Calculated properties

formula  symmetry  system  method  remark  result
OH-terminated amorphous SiO2 (4.1 OH nm⁻²)  -  band of the O-C stretch of CH2 bonded to C and O (mixed with the C-C stretch of CH3 bonded to C; one mode per cell) at the reacting site after the step O-H* + SiMe3(OEt) → O-SiMe2(OEt)* + CH4, cell area 1.5 nm²  PBEsol  not checked against measurements; one small patch, and a learned potential made the glass; the product may have lower forms  per-cell infrared absorption intensity for light polarized normal to the surface 0.5 km/mol
amorphous In-Ga-Zn oxide (In:Ga:Zn = 4:1:1)  -  O atom (neighbours In at 2.04 Å (which has 4 O), In at 2.07 Å (5 O), In at 2.15 Å (5 O); 2.82 Å from the defect) at interstitial H (charge -1; as H on metal; nearest metals Zn at 1.7 Å, In at 1.8 Å, Ga at 2.8 Å, In at 3.3 Å and In at 3.4 Å)  r2SCAN  not checked against measurements; a learned potential made the glass; usually not the lowest form at this charge; without the cell's charged background, about 0.2 eV higher per unit of positive charge; with the core hole its sign may differ  O 1s binding energy shift in the initial-state approximation, relative to the O mean in the pristine film -0.14 eV; ΔEB(O 1s, initial state) with respect to the same site in the defect-free cell 0.30 eV
C11b MoSi2 bicrystal with Ru-for-Mo substitution at its (112)[1-10] symmetric tilt boundary  -  2.44 solutes per nm² of boundary  r2SCAN  -  smallest distance between an ruthenium atom and any silicon atom 2.44 angstrom; smallest distance between an ruthenium atom and any molybdenum atom 3.04 angstrom; q_Bader(Ru solute) -0.78 e; solute-induced expansion normal to the boundary (relative to the clean boundary) 0.01 angstrom
*(CH3)2NNH2 → *CH3N(CH2)NH2 + *H on PF3*-precovered Ir(111), 2.9 PF3* nm⁻²  -  surface cell area 1.03 nm²  RPBE//rev-vdW-DF2  any barrier to entering the layer is left out  saddle-point energy with respect to the gaseous reactant 0.66 eV
p(2×1)-O/W(110) (0.5 ML, threefold hollow)  -  Si atom (in C3H9Si; bonded to 3 C, and to O of the surface) of the adsorbed product of the step SiMe3(NMe2) → SiMe3* + NMe2*, coverage 0.88 × 10¹⁴ cm⁻²  RPBE ΔSCF on r²SCAN+rVV10 geometries  not checked against measurements; the product may have lower forms  core-level Si 2p3/2 binding-energy shift (relative to Si bonded to N and 3 C in gaseous SiMe3(NMe2), after adding the adsorbate-free surface's work function) 0.28 eV
pristine GaSb(110)  -  etch step XeF2(g) → 2 F (each on 1 Ga) + Xe (near the surface, with no covalent bond to it) (XeF2 breaking its Xe-F bond), 1.58 nm² surface cell  r²SCAN+rVV10  its k-points omit Γ, so the gap may be too wide  calculated Eg of the thin slab before reaction, surface states included 1.33 eV; calculated gap between the highest occupied and lowest unoccupied levels of the thin slab with adsorbed products, including surface states 0.42 eV
amorphous HfO2 surface at a coverage of 6.7 OH per nm²  -  C atom (in C5HF6O2; bonded to 3 F and C; one of 2 alike) of reacted hexafluoroacetylacetone (enol) (split into C5HF6O2 (on Hf) and H (on O)), coverage 0.84 × 10¹⁴ cm⁻²  PBEsol ΔSCF on r²SCAN+rVV10 geometries  not checked against measurements; one small patch, and a learned potential made the glass; other products may be lower  carbon 1s core-level shift relative to C bonded to 3 F and C in hexafluoroacetylacetone vapour, averaged over 2 such atoms -2.09 eV
clean InP(110) surface  -  F atom (bonded to P of the surface) of reacted SF6 (split into F3S (with no bond to the surface), 2 × F (on In) and F (on P)), coverage 0.68 × 10¹⁴ cm⁻²  HSE06 ΔSCF on r²SCAN+rVV10 geometries  its lab check passed, but had no case like this; other products may be lower  F 1s BE (vs. E_vac of the adsorbate-free surface, one-point calibration to experiment) 690.72 eV
the transition state of the gas-phase protolysis SiClF(CH3)2 + HF → SiClF2CH3 + CH4  -  singlet path  ωB97X-D3(BJ)  -  interatomic distance R(Si-C) of the cleaving bond 2.08 angstrom; Mayer bond order of the breaking Si–C bond 0.71; interatomic distance R(H-F) of the cleaving bond 1.21 angstrom; Mayer bond order of the breaking H–F bond 0.36; Si-F distance (forming bond) 1.94 angstrom; Mayer bond order between the bond-forming Si and F atoms 0.55
Si0.5Ge0.5(100) with all dimers as OH–Si–Ge–H, alternating in orientation along the row  -  Sn atom (in C8H26N4Sn; bonded to 4 N, and to Ge of the surface) of reacted Sn(NMe2)4 (turned into C8H26N4Sn (with H2 from the slab, on Ge)), coverage 0.82 × 10¹⁴ cm⁻²  r²SCAN on r²SCAN+rVV10 geometries  one random arrangement of the alloy; other products may be lower  Sn Bader charge (ground state) 1.59 e; final-state Bader charge of Sn, including the core-hole charge 1.69 e; gain in QTAIM electron population of the adsorbate due to the core hole (exaggerates the charge transfer) 0.48
F-terminated Si(100)-(2×1) (one F per dimer atom)  -  one impact of a neutral 50 eV Ar atom, 0° incidence, line of flight 1.28 Å from F located 1.5 Å above the top and 1.26 Å from Si located at the top, surface temperature 0 K, depths relative to the host's highest atom, below positive  r²SCAN molecular dynamics  one trajectory, not a mean  rise in potential energy 27.9 fs into the simulation 10.01 eV; rise in potential energy 33.6 fs into the simulation 18.33 eV; rise in potential energy 34.9 fs into the simulation 19.65 eV; rise in potential energy 70.4 fs into the simulation 21.14 eV; rise in potential energy 159 fs into the simulation 32.41 eV; rise in potential energy 258 fs into the simulation 25.77 eV
the reaction 5 TiCpCl3(g) + 7 SiH3N(CH3)2(g) → Ti5Si3(s) + 4 cyclo[CH(SiH3)CHCHCHCH](g) + CpH(g) + 7 CH3NCH2(g) + 15 HCl(g)  -  -  r²SCAN+rVV10//rev-vdW-DF2  this method missed its lab check, putting depositions too far uphill  reaction energy without zero-point or thermal corrections 30.24 eV; ΔrG at 200 °C, pi = 1 bar for every gas 18.93 eV; ΔrG at 300 °C, pi = 1 bar for every gas 16.88 eV; ΔrG at 400 °C, pi = 1 bar for every gas 14.83 eV
amorphous Al2O3 layer between (001)-oriented TaN electrodes  -  Al atom (bonded to 5 O at 1.82 to 2.05 Å; 3.1 Å into the amorphous Al2O3 from the electrode's outer plane) in a stack  r²SCAN ΔSCF  atoms' shifts narrowly missed their lab check; one small model of the interface; the stack has a lower, rebuilt form; the oxide's binding energies are probably too high  Al 2p XPS peak position in binding energy (EF = 0, calibrated to one measured peak) 76.55 eV
the gas-phase protolysis Ru(CH2CHCH2)2(cod) + HCl → Ru(CH2CHCH2)(cod)Cl + CH3CHCH2  -  cod: 1,5-cyclooctadiene  ωB97M-V//ωB97X-D3(BJ)  this method missed its lab check on activation energies  TS enthalpy at 298 K relative to separated reactants (singlet pathway, step 2 of 2) 65.6 kJ/mol
thermal ABC-type ALD of Ni2Al3 (A = Ni(PF3)4, B = Al(CH3)2Cl, C = H2) on Al-terminated Ni2Al3(10-11)  -  doses: 10 Pa for 2 s then 100 Pa for 10 s then 100 Pa for 10 s, with 5 s purges  a mean-field microkinetic model on RPBE//rev-vdW-DF2 (worse than guessing on published processes)  this model missed its lab check; saturation is unsure, as dense layers rebuild the surface; the cycles deposit an excess of the co-reactant's metal, with solid C favoured; the co-reactant alone keeps depositing its own metal  net Al loading per cycle at T = 300 °C 3.1 atoms/nm²; net Ni loading per cycle at T = 300 °C 0.00 atoms/nm²; net Al loading per cycle at T = 400 °C 85 atoms/nm²; net Ni loading per cycle at T = 400 °C 0.00 atoms/nm²
hexagonal La2O3  P-3m1  Y on La's site next to Y on La's site, charge 0, atom: O with 2 Y at 2.24 to 2.33 Å and 2 La at 2.35 Å, 2.2 Å from the defect  HSE06 ΔSCF on r²SCAN geometries  such values missed their lab check  O 1s XPS chemical shift vs. the equivalent site in the defect-free crystal 0.01 eV; O 1s core-level binding energy shift relative to the average over O sites in the perfect crystal 0.15 eV
amorphous phase of In-Ga-Zn-O with 1:4:1 cation stoichiometry  -  Ga atom (neighbours O at 1.80, 1.83, 1.88 and 1.96 Å; nearest metal Ga at 3.09 Å; 3.34 Å from the defect) at an O vacancy (charge +2; the missing O was bonded to 3 Ga; nearest metals Ga at 2.4 Å, Ga at 2.8 Å, Ga at 2.9 Å, Ga at 3.2 Å and Ga at 3.3 Å)  LAK on r²SCAN geometries  such values missed their lab check; a learned potential made the glass; includes a lasting rearrangement of the glass  ⁷¹Ga quadrupolar coupling constant C_Q 28.1 MHz; electric field gradient asymmetry parameter 0.09
CH3CHCHC* on Al/Ru-terminated RuAl(110)  -  -  RPBE//rev-vdW-DF2  the same calculation in rev-vdW-DF2 missed its lab check  reaction energy of formation from gaseous CH4 and gaseous H2 4.40 eV
N dangling bond (backed by two Ga and one Al) near the interface of SiO2 on the polar faces of Al0.25Ga0.75N  -  0.8 Å into the Al0.25Ga0.75N from interface 2, the N face, (000-1), of Al0.25Ga0.75N against SiO2, total charge 0, reaction: N-H + H′2 → N-H′ + HH′  RPBE + transition-state theory with a kT/h prefactor  one path at one site in one model; not checked against measurements  log10 of the forward rate constant (s⁻¹) from the ZPE-corrected barrier at 125 °C -16.8; log10 of the forward rate constant (s⁻¹) from the ZPE-corrected barrier at 400 °C -4.4; log10 of the ZPE-corrected reverse rate constant in s⁻¹ at 125 °C -16.8; log10 of the ZPE-corrected reverse rate constant in s⁻¹ at 400 °C -4.4
gas-phase ion-pair formation e⁻ + GeMe3(OMe) → GeMe2(OMe)⁺ + CH3⁻ + e⁻  -  -  CCSD(T)//ωB97X-D3(BJ)  not checked against measurements  minimum energy thermochemically required for the reaction at 0 K 9.72 eV
interstitial B at the Σ5 (210)[001] symmetric tilt grain boundary in fluorite NiSi2  -  one solute atom per 1.30 nm²  RPBE  not checked against measurements; may depend strongly on the coverage; the cut leaves faces that lie above the crystal's plain ones  Rice-Wang change in cleavage work per impurity atom (negative when embrittling), impurity at its minimum-energy site on either cleaved surface -0.17 eV
O vacancy with added H near the amorphous HfO2/amorphous SiO2 interface (model 2)  -  0.3 Å into the a-HfO2 from interface 1  r2SCAN  one site in one model; a lower structure may be missing; not checked against measurements  binding energy relative to interstitial H 3.9 Å into amorphous SiO2, bound positive, midgap Fermi level of amorphous HfO2 0.59 eV
4H-SiC  -  complex formed by a Si antisite on the C site and a substitutional S impurity at the C site (SiC–SC), 4H polytype, charge 0, C1 symmetry, local vibrational mode: the 3rd highest of 3, in a phonon gap  RPBE at r²SCAN's lattice  its lab check passed, but had no case like this  harmonic vibrational frequency 642 cm-1
a-InGaZnO4 cooled at a rate of 3 × 10¹² K/s  -  O atom (bonded to 1 In, 1 Ga and 2 Zn; 2.68 Å from the defect) at an O vacancy holding one H (charge -1; as H on metal; the missing O was bonded to 3 Ga; nearest metals Ga at 1.7 Å, Ga at 2.0 Å, Ga at 2.2 Å, Ga at 3.0 Å and Zn at 3.3 Å)  HSE06 on r²SCAN geometries  such values missed their lab check; a learned potential made the glass; metals trap two of the electrons, and in HSE06 such forms are almost never as stable as charge +1  ¹⁷O C_Q -2.30 MHz